First-principles data

DFT (PBE) run on Na₂TaNbS₆ [R3, No. 146] finished: formation energy = -0.91 eV per atom
DFT (PBEsol) run on Cd3ZnS2Se2 [R3m], -3% biaxial strain in the (11-20) plane finished: volume = 24.3 Å³ per atom